{"formula": "Rb2Zn(SeO3)2", "sg": "R-3m", "xc": "r²SCAN+rVV10", "magnetic moment [μB/atom]": 0.0}
{"formula": "Na3AuO3", "sg": "P42/mnm", "xc": "r2SCAN meta-GGA", "magnetic moment [μB/atom]": 0.0}
{"formula": "Ba3Sc4O9", "sg": "R-3m", "xc": "r2SCAN meta-GGA", "magnetic moment [μB/atom]": 0.0}
{"formula": "LiNbVF6", "sg": "P42nm", "xc": "r²SCAN+rVV10", "magnetic moment [μB/atom]": 0.0}
{"formula": "Cs2TiCl4", "sg": "Cmcm", "xc": "HSE06 hybrid DFT", "magnetic moment [μB/atom]": 0.0}
{"formula": "Si2O(BO3)2", "sg": "Cm", "xc": "r2SCAN meta-GGA", "magnetic moment [μB/atom]": 0.0}
{"formula": "CaMg(TeO3)2", "sg": "R3", "xc": "DFT (PBE)", "magnetic moment [μB/atom]": 0.0}
{"formula": "Rb2TlScF6", "sg": "F-43m", "xc": "HSE06 hybrid DFT", "magnetic moment [μB/atom]": 0.0}
{"formula": "CrClF", "sg": "Pmmn", "xc": "DFT (PBE)", "magnetic moment [μB/atom]": 0.0}
{"formula": "Eu2YAgSe4", "sg": "Cmmm", "xc": "r2SCAN meta-GGA", "remark": "the magnetic order is undecided", "magnetic moment [μB/atom]": 1.8}
{"formula": "Ga(OH)3", "sg": "R3c", "xc": "r²SCAN+rVV10", "magnetic moment [μB/atom]": 0.0}
{"formula": "Tl3TaS4", "sg": "I-42d", "xc": "r2SCAN meta-GGA", "magnetic moment [μB/atom]": 0.0}